First-principles data

## ZrV3Mo2N6 [P3m1], Va_{V} (q = 0) defect (site 2 of 3), 48 atoms/cell
DFT (PBEsol) results
near-Fermi-level density of states (DOS, window half-width ≈ 0.4 eV): 0.517 states/eV per atom

## Sc3Zn2In [P4/mmm], Mg_{In} defect, doped with 11.1% magnesium
r2SCAN+D3(BJ) results
near-Fermi-level density of states (DOS, window half-width ≈ 0.4 eV): 0.654 states/eV per atom

## Sr3Pd4Sn7 [P-1]
HSE06 hybrid DFT results
near-Fermi-level density of states (DOS, window half-width ≈ 0.4 eV): 0.374 states/eV per atom

## A15 Nb3Ge [Pm-3n], Fe substituting for Ge, 1 in 8
SCAN+rVV10 results
near-Fermi-level density of states (DOS, window half-width ≈ 0.4 eV): 0.953 states/eV per atom

## Ir2Si [Fm-3m]
DFT (PBEsol) results
near-Fermi-level density of states (DOS, window half-width ≈ 0.4 eV): 0.792 states/eV per atom

## Y2RuIr3Si4 [C222], Al substituting for Si (site 2 of 3), 1 in 12
DFT (PBEsol) results
near-Fermi-level density of states (DOS, window half-width ≈ 0.4 eV): 0.508 states/eV per atom

## Cr2NiB2 [P4/mbm]
r2SCAN meta-GGA results
near-Fermi-level density of states (DOS, window half-width ≈ 0.4 eV): 0.682 states/eV per atom

## Nb4AuSiC2 [P-6m2], P_{C} defect, 1/8 substitution
HSE06 hybrid DFT results
near-Fermi-level density of states (DOS, window half-width ≈ 0.4 eV): 0.374 states/eV per atom